Computed values

[rev-vdW-DF2] Ag_6 adsorbed on TMS-functionalized α-cristobalite SiO₂(101) (2.4 O-TMS and 2.4 OH groups per nm²), no chemical reaction with the support (remark: the same calculation in r2SCAN+rVV10 missed its lab check; may include a change of the surface itself; an atom lies within the surface; a lower flat form between the capping groups may have been missed; the flat form isn't level): relative energy of the upright or heaped isomer with respect to the flat-lying isomer = -0.29 eV
[rev-vdW-DF2] supported Sb_5 cluster on a single layer of MoTe₂, no chemical reaction with the support (remark: the same calculation in r2SCAN+rVV10 missed its lab check): relative energy of the upright or heaped isomer with respect to the flat-lying isomer = -0.76 eV
[RPBE] 2-atom In cluster on the clean TiSi₂ (C54) (001) surface, no chemical reaction with the support (remark: the same calculation in r2SCAN+rVV10 missed its lab check; rests on an intact structure that is metastable against reacting with the surface; the thin slab distorts; the surface is metastable, as it has a lower form): relative energy of the upright or heaped isomer with respect to the flat-lying isomer = 1.36 eV
[r2SCAN+rVV10] Mn_2 on the Ru(0001) surface with θ_H = 1 ML in fcc hollows, no chemical reaction with the support (remark: this method missed its lab check; rests on an intact structure that is metastable against reacting with the surface): relative energy of the upright or heaped isomer with respect to the flat-lying isomer = 1.59 eV
[rev-vdW-DF2] Zn_5 on 2D hexagonal BN (monolayer), no chemical reaction with the support (remark: the same calculation in r2SCAN+rVV10 missed its lab check; a larger cell may hold a lower, longer shape): relative energy of the upright or heaped isomer with respect to the flat-lying isomer = -0.25 eV
[RPBE] indium cluster (n = 4) on a bare WC(0001) substrate with an tungsten-terminated surface, no chemical reaction with the support (remark: the same calculation in r2SCAN+rVV10 missed its lab check; a larger cell may hold a lower, longer shape): relative energy of the upright or heaped isomer with respect to the flat-lying isomer = 1.05 eV
[HSE06+D3(BJ)//r2SCAN+rVV10] 6-atom Sb cluster on H-covered Si(100)-(2×1), each dimer atom bearing one H, no chemical reaction with the support (remark: the same calculation in r2SCAN+rVV10 missed its lab check; rests on an intact structure that is metastable against reacting with the surface; the flat form isn't level): relative energy of the upright or heaped isomer with respect to the flat-lying isomer = -2.48 eV
[DFT (PBEsol)] supported Al_6 cluster on a single layer of MoSe₂, no chemical reaction with the support (remark: the same calculation in r2SCAN+rVV10 missed its lab check): relative energy of the upright or heaped isomer with respect to the flat-lying isomer = -1.15 eV